Task: estimate the PBEsol result for the (11-20) surface of In2GaPSb2 (P3m1) (4.4 Å film).
Answer: surface energy γ 0.4 J/m²